Calculated properties

Calculations on Al₂SiGeP₂ (Cm, #8) with GGA-PBEsol yield a volume of 20.9 Å³/atom.

With r²SCAN, we obtain for Ga₂Au₂HfSr (P6̄m2, #187) a phonon-limited resistivity at 300 K of 21.6 μΩ cm.

Calculations on ZnAgAsS₄ (I4̄, #82) with GGA-PBEsol yield a volume of 20.7 Å³/atom.

Calculations on Co4P4Se3S (R3) with HSE yield an energy of formation of -0.49 eV/atom.